compound, symmetry, method, remark, m_e* [m0]
K3RbAl4As4O2, P1, DFT-PBEsol, doubtful, 0.21